Simulation summary

Sc3O5 [C2/c, #15] / DFT (r2SCAN) / density: 3.94 g/cm³ / energy above competing phases: 110 meV/atom / cohesive energy: 6.79 eV/atom
Ge5C2F2 [P-3m1] / r²SCAN+rVV10 / formation energy: -0.6 eV/atom
BaWCu2 [P-3m1, #164] / DFT (r2SCAN) / formation energy: 0.0 eV/atom
Zn3Mn5O8 [Pmc2_1, #26] / r²SCAN+U / density: 4.88 g/cm³ / energy above competing phases: 9 meV/atom
Y6Rh5Cu(132) surface [Cmmm, #65] / DFT (r2SCAN) / surface energy: 1.3 J/m2
CuHgPCl [C2/m, #12] / r²SCAN+rVV10 / density: 6.04 g/cm³ / cohesive energy: 2.78 eV/atom
Cs2HgP [R-3m, #166] / r²SCAN+rVV10 / shear modulus: 8 GPa / Young's modulus: 20 GPa
CsCl-type TiTc(111) surface / DFT (r2SCAN) / work function: 3.9 eV
VWCr2 [P-3m1, #164] / DFT (r2SCAN) / volume: 14 Å³/atom
CuAs2 [P21/c] / DFT (r2SCAN) / net magnetic moment: 0.0 μB/atom
YCu2Si [P6_3/mmc, #194] / DFT (r2SCAN) / density: 6.13 g/cm³ / energy above competing phases: 81 meV/atom / cohesive energy: 4.61 eV/atom / states at Fermi level: 0.52 per eV per atom
Zr3TaN4 [R-3m, #166] / DFT (r2SCAN) / shear modulus: 159 GPa / Young's modulus: 402 GPa
YScV2Ge2 [P4/nmm, #129] / DFT (r2SCAN) / density: 5.51 g/cm³ / cohesive energy: 4.90 eV/atom / states at Fermi level: 0.283 per eV per atom
Li6Ba3Fe3Al3As8P [Pmmn, #59] / DFT (r2SCAN) / formation energy: -0.9 eV/atom
Ni2O3 [R-3] / r²SCAN+U / shear modulus: 107 GPa / Young's modulus: 275 GPa
Cs2Au2HgBi2 [C2/m, #12] / HSEsol / net magnetic moment: 0.0 μB/atom